Simulation summary

1. monoclinic Zr4Sb2O11 (C2/c, monoclinic): derived from a search for surface states (r2SCAN) (remark: a learned potential puts a cut that couldn't be used 0.14 J/m² lower) surface-to-bulk band gap ratio (semilocal DFT) 77 %
2. Ga2Hf5N3 (R-3m): DFT (r2SCAN) shear modulus G 122 GPa, elastic modulus (E) 300 GPa
3. monoclinic RhSi31B16P16 (C2, monoclinic): DFT (r2SCAN) (remark: the magnetic order is undecided) site magnetic moment (max.) 0.26 Bohr magnetons, net magnetization 0.01 T
4. monoclinic Sc2Zr3O9 (C2/m, monoclinic): r2SCAN+rVV10 atomic volume 13.5 Å3/atom
5. tetragonal W2CuAl5 (P4/mmm, tetragonal): DFT (r2SCAN) computed electronic band gap 0.00 eV
6. scheelite ThGeO4, start: r²SCAN: GW (G0W0@r2SCAN) computed electronic band gap 7.09 eV
7. rhombohedral CaAl2Sb2O7 (R32, rhombohedral): hybrid DFT (HSE06) magnetization M 0.00 μB per atom
8. tetragonal MgV4Ru5 (P4/mmm, tetragonal): DFT (r2SCAN) (remark: the magnetic order is undecided) site magnetic moment (max.) 0.59 Bohr magnetons, net magnetization 0.12 T, abs(P(E_F)) 57 %, min(E_non-FM) − E_FM 0.0 meV per magnetic atom